Simulation summary

At the PET-MAD-S 1.6 (machine-learned potential) level, ordered Si0.5Ge0.5 in P3m1 shows a lowest zone-center optical phonon frequency (negative if imaginary) of 66.05 cm-1.

According to LDA, MnIn2TiO6 in P-6m2 (uniaxial strain ∥ [11-20]: -3%) has a highest spin magnetic moment among all atomic sites of 3.130 Bohr magnetons, a strain energy Es of 6.698 meV atom⁻¹ and a stress along the uniaxial loading direction (positive for tension) of -5.799 GPa.